Calculated properties

Q: What does r²SCAN+rVV10 give for C12H9GdN2O8 (space group Cc, monoclinic)?
A: The electric field gradient Vzz at Gd is 4.65 ×10²¹ V/m², the gadolinium electric field gradient (EFG) asymmetry parameter is 0.23, the Gd NQCC (absolute value) is 143 MHz and the highest Gd NQR frequency is 72.0 MHz.

Task: estimate the r2SCAN result for ordered Ba0.5Ca0.5Rh2 (space group F-43m, cubic).
Answer: plasma energy ħω_p 4.32 eV, square root of the mean-square Fermi velocity 4.05 ×10⁵ m/s, resistivity–mean free path product (ρλ) 13.2 ×10⁻¹⁶ Ω m² and degree of transport spin polarisation 33 %